DFT results

We ran RPBE on SnSiO4 (space group Pmn2_1, No. 31) and found that its computed E_gap is 2.18 eV. We ran PBE+D3(BJ) on a freestanding sheet of SnZnSe2 (space group R3m, No. 160) (number of layers: 1) and found that its mean distance to the closest neighbouring atom is 2.566 angstrom, its thickness t measured between outermost atomic centres is 4.908 angstrom and its lattice constant a is 3.997 angstrom. When a neutral Si vacancy (next to 2 Ge and 2 Si) in GeSi2 (space group Imm2) (30-atom cell) is calculated with GGA-PBE (remark: doubtful: the moment doesn't fit the electron count, so bands are partly filled on this k-mesh), the total magnetization of the cell is 0.530 μ_B and the largest local magnetic moment (spin contribution) is 0.105 μ_B. When rock-salt yttrium mononitride is calculated with LDA (remark: doubtful), the longitudinal sound velocity v_l (polycrystalline) is 7.657 km s⁻¹, the polycrystalline shear wave velocity is 4.655 km s⁻¹ and the Debye temperature Θ_D from the average sound velocity is 635.1 K. When an As-on-S substitution (As(S)) (4-fold site) in PbSbS2Br (space group C2/m, No. 12) (substitution level 1/12) is calculated with PET-OMAD-S+D3(BJ) (machine-learned potential), the substitutional energy is 1.62 eV. When a Bi-on-Pb substitution (Bi(Pb)) in BaPbZr2O6 (space group Pmm2, No. 25) (substitution level 1/4) is calculated with LDA (remark: doubtful), the total magnetization of the cell is 0.481 μ_B and the largest local magnetic moment (spin contribution) is 0.206 μ_B. When WMoSi4 (space group C2/m, No. 12) is calculated with r²SCAN, the cell volume per atom is 13.4 Å3/atom. We ran SevenNet-0 (machine-learned potential) on the (100) surface of Fe3PtNi2 (space group Cmmm) (7.3 Å film) and found that its surface formation energy is 1.75 J/m2. When a sheet of WSTe is calculated with HSE (remark: doubtful), the VBM depth below vacuum is 6.12 eV. We ran GGA-PBE on a (100)-oriented surface of LaPd2As2 (space group I4/mmm, No. 139) (12.7 Å thick film) and found that its DOS within ~0.2 eV of E_F is 0.378 states/eV per atom. When a (010)-oriented surface of GeSi2N4 (space group P2_1/m, No. 11) (4.4 Å thick film) is calculated with HSE, the E_vac − E_CBM is 4.92 eV. We ran RPBE on a (100)-oriented surface of Ru2Ir (space group Immm, No. 71) (9.5 Å thick film) (remark: doubtful: it includes the strain energy of another functional's geometry) and found that its surface formation energy is 2.93 J/m2. We ran PET-OMat-S (machine-learned potential) on the (110) surface of Ru2PtCoAl2 (space group P4mm) (8.2 Å film) and found that its surface formation energy is 1.81 J/m2. We ran r²SCAN on a neutral O vacancy (V(O)) in O3-sodium cobalt oxide (28-atom supercell, referenced to the pure elements) and found that its defect formation energy is 4.37 eV. We ran GGA-PBE on MoSiC2 (space group P6_3mc, No. 186) and found that its DOS within ~0.4 eV of E_F is 0.447 states/eV per atom. We ran SevenNet-l3i5 (machine-learned potential) on a P-on-Se substitution (P(Se)) in WTaS3Se (space group P3m1, No. 156) (substitution level 1/4) (remark: doubtful: it includes the strain energy of another functional's geometry) and found that its substitutional energy is 0.44 eV. When a (100)-oriented surface of CoAuSi2 (space group Pmn2_1, No. 31) (3.5 Å thick film) is calculated with GGA-PBEsol (remark: doubtful), the DOS within ~0.2 eV of E_F is 0.367 states/eV per atom. When a Ba-on-Ac substitution (Ba(Ac)) (8-fold site) in LiAc4HgGe2 (space group R-3m, No. 166) (Ba doping level: 25%) is calculated with r²SCAN, the DOS within ~0.4 eV of E_F is 0.724 states/eV per atom. When Au4NI (space group I-4m2, No. 119) is calculated with r²SCAN, the DOS within ~0.2 eV of E_F is 0.136 states/eV per atom. We ran PET-MAD-S 1.6 (machine-learned potential) on Cd5HgS2Se4 (space group P3m1, No. 156) and found that its E_f is -0.68 eV atom⁻¹. When Al2NP (space group P3m1, No. 156) (with -0.5% equibiaxial strain parallel to (0001) in the ordered crystal's frame) is calculated with HSE06+D3(BJ), the computed HOMO-LUMO gap is 0.131 eV. We ran PBE+D3(BJ) on Al4AsP3 (space group P-43m) and found that its cell volume per atom is 20.8 Å3/atom. We ran r²SCAN on Sr2ZrTiO6 (space group I4/m) and found that its max. Γ phonon freq. (computed cell) is 819.5 cm-1. We ran GGA-PBEsol on an In-on-Ir substitution (In(Ir)) (site 2 of 2) in RhIr3O8 (space group Cmmm, No. 65) (substitution level 1/6) and found that its DOS within ~0.4 eV of E_F is 0.489 states/eV per atom. We ran rSCAN on a neutral Nb vacancy (V(Nb)) in Nb2CAs MAX phase (32-site supercell) and found that its DOS within ~0.4 eV of E_F is 0.281 states/eV per atom. We ran GGA-PBEsol on the (100) surface of Co6Pd (space group C2/m) (7.8 Å film) and found that its DOS within ~0.2 eV of E_F is 1.219 states/eV per atom, its electron spin polarization in an energy window around E_F is -75.67 % and its largest local magnetic moment (spin contribution) is 2.021 μ_B. We ran r2SCAN+rVV10 on Hf2S2SeTe (space group P3m1) (remark: doubtful: the average over energy may be far from the value at the Fermi level itself, and can even change the other way) and found that its DOS within ~0.4 eV of E_F is 0.198 states/eV per atom. When a (110)-oriented surface of FeCo2Zn (space group P4/mmm, No. 123) (4.0 Å thick film) is calculated with GGA-PBE, the magnetic moment is 1.45 Bohr magnetons per atom. We ran r²SCAN on β-Sn (space group I41/amd) and found that its DOS within ~0.4 eV of E_F is 0.433 states/eV per atom. When hexagonal gallium(II) telluride (space group P6_3/mmc, No. 194) is calculated with PBE+D3(BJ), the lattice constant a is 4.073 angstrom, the unit-cell edge length c is 16.67 angstrom, the ρ is 5.475 g/cm^3, the mean distance to the closest neighbouring atom is 2.563 angstrom and the mean layer spacing is 8.333 angstrom. As measured, it has a = 4.06, c = 16.96 Å (GaS type). As measured, GaTe (monoclinic, C2/m) has a density of 5.44 g/cm³. When a (010)-oriented surface of B5N2P3 (space group Imm2, No. 44) (7.4 Å thick film) is calculated with GGA-PBE, the work function Φ is 5.55 eV. We ran GGA-PBEsol on InAlSb2 (space group I-42d) and found that its bulk modulus is 48 GPa.